Computed values

orthorhombic SrSb<sub>2</sub>SeF (Cmcm, orthorhombic) | rev-vdW-DF2 | ρ<sub>calc</sub> 5.52 g/cm³ | D(E<sub>F</sub>) 0.21 per eV per atom
CaAc2Te7 (Pmmn) | r2SCAN+rVV10 | ρ<sub>calc</sub> 6.80 g/cm³ | decomposition energy (negative if stable) 15 meV atom⁻¹ | cohesive energy (E<sub>coh</sub>) 4.12 eV atom⁻¹ | D(E<sub>F</sub>) 0.15 per eV per atom
orthorhombic barium zinc selenide (BaZnSe<sub>2</sub>) (Cmc2<sub>1</sub>, orthorhombic) | r2SCAN meta-GGA | ρ<sub>calc</sub> 5.31 g/cm³ | decomposition energy (negative if stable) 42 meV atom⁻¹ | cohesive energy (E<sub>coh</sub>) 3.72 eV atom⁻¹
cubic palladium arsenide (PdAs<sub>3</sub>) (Im-3, cubic) | DFT (PBEsol) | ρ<sub>calc</sub> 6.84 g/cm³ | D(E<sub>F</sub>) 0.56 per eV per atom
hexagonal cesium indium selenide (Cs<sub>3</sub>InSe<sub>3</sub>) (P6<sub>3</sub>/m, hexagonal) | r2SCAN meta-GGA | ρ<sub>calc</sub> 3.64 g/cm³ | decomposition energy (negative if stable) 82 meV atom⁻¹ | cohesive energy (E<sub>coh</sub>) 2.93 eV atom⁻¹
NiGeS (P21/c) | r2SCAN meta-GGA | ρ<sub>calc</sub> 5.96 g/cm³ | cohesive energy (E<sub>coh</sub>) 4.24 eV atom⁻¹ | D(E<sub>F</sub>) 0.073 per eV per atom
orthorhombic potassium indium fluoride (KIn<sub>2</sub>F<sub>7</sub>) (Cmmm, orthorhombic) | r2SCAN meta-GGA | ρ<sub>calc</sub> 4.45 g/cm³ | decomposition energy (negative if stable) -9 meV atom⁻¹ | cohesive energy (E<sub>coh</sub>) 4.08 eV atom⁻¹ [experimental value: KIn2F7 (P21/m): density = 4.58 g/cm³ (single crystal, measured density)]
ilmenite-type zinc metatitanate (R-3, rhombohedral) | r2SCAN+rVV10 | ρ<sub>calc</sub> 5.24 g/cm³ | decomposition energy (negative if stable) -4 meV atom⁻¹ | cohesive energy (E<sub>coh</sub>) 5.74 eV atom⁻¹ [experimental value: density = 5.12 g/cm³ (298 K)]
cubic magnesium iridium arsenide (Mg<sub>4</sub>Ir<sub>7</sub>As<sub>6</sub>) (Im-3m, cubic) | r2SCAN meta-GGA | ρ<sub>calc</sub> 11.76 g/cm³ | decomposition energy (negative if stable) 6 meV atom⁻¹ | cohesive energy (E<sub>coh</sub>) 4.85 eV atom⁻¹ | D(E<sub>F</sub>) 0.35 per eV per atom
Cs3CdI5 (I4/mcm) | r2SCAN+rVV10 | ρ<sub>calc</sub> 4.51 g/cm³ | decomposition energy (negative if stable) -2 meV atom⁻¹ | cohesive energy (E<sub>coh</sub>) 2.67 eV atom⁻¹
monoclinic In<sub>2</sub>(CN<sub>2</sub>)<sub>3</sub> (C2/m, monoclinic) | r2SCAN meta-GGA | ρ<sub>calc</sub> 3.76 g/cm³ | decomposition energy (negative if stable) 20 meV atom⁻¹ | cohesive energy (E<sub>coh</sub>) 5.15 eV atom⁻¹
CaGaSiN3 (Cc) | DFT (PBE) | ρ<sub>calc</sub> 4.03 g/cm³ | decomposition energy (negative if stable) -9 meV atom⁻¹ | cohesive energy (E<sub>coh</sub>) 5.12 eV atom⁻¹